crystal  space group  case  functional  result
NbTiMoS6  P3m1  -  HSE06+D3(BJ)  electronic density of states near the Fermi level (within about 0.2 eV) 0.256 states/eV per atom
Mo6B3C  Amm2  -  r²SCAN+D3(BJ)-ATM+SOC  electronic density of states near the Fermi level (within about 0.2 eV) 0.471 states/eV per atom
V2B3  Cmcm  biaxially strained by -2% in the (001) plane  r²SCAN  electronic density of states near the Fermi level (within about 0.2 eV) 0.363 states/eV per atom; E(ε) − E(0) 15.02 meV per atom; direction-averaged in-plane stress σip (positive for tension) -15.25 GPa
TaNi2B2  I4/mmm  on the lattice of HfNi2B2  r²SCAN  electronic density of states near the Fermi level (within about 0.2 eV) 0.613 states/eV per atom; direction-averaged Drude plasma frequency 5.201 eV; Drude ħω_p (ab-plane component) 4.069 eV; Drude plasma energy ħω_p along the c axis 6.931 eV; directionally averaged resistivity–mean free path product 9.170 10⁻¹⁶ Ω m²; basal-plane ρλ 14.28 10⁻¹⁶ Ω m²